DFT results

| Compound | Space group | Functional | Result |
|---|---|---|---|
| monoclinic HfSc2Rb3Te6 | #12 | r2SCAN+rVV10 | bulk resistivity times mean free path along the axis where the product is largest 171 ×10⁻¹⁶ Ω m² |
| orthorhombic Co2YGeN | #63 | DFT (r2SCAN) | bulk resistivity times mean free path along the axis where the product is largest 45.2 ×10⁻¹⁶ Ω m² |
| orthorhombic GaSmSb2 | #20 | r2SCAN+rVV10 | bulk resistivity times mean free path along the axis where the product is largest 206 ×10⁻¹⁶ Ω m² |
| orthorhombic Pt6RuNi5 | #71 | DFT (r2SCAN) | bulk resistivity times mean free path along the axis where the product is largest 10.9 ×10⁻¹⁶ Ω m²; transport spin polarization P_t 15 % |
| orthorhombic Mn3SiC | #63 | DFT (r2SCAN) | bulk resistivity times mean free path along the axis where the product is largest 30.5 ×10⁻¹⁶ Ω m²; transport spin polarization P_t 11 % |
| LiPdGa | P-3m1 | DFT (r2SCAN) | bulk resistivity times mean free path along the axis where the product is largest 10.5 ×10⁻¹⁶ Ω m² |
| hexagonal GaAuHf4C2 | #187 | DFT (r2SCAN) | bulk resistivity times mean free path along the axis where the product is largest 33.3 ×10⁻¹⁶ Ω m² |
| monoclinic InLa3O3 | #12 | DFT (r2SCAN) | bulk resistivity times mean free path along the axis where the product is largest 779 ×10⁻¹⁶ Ω m² |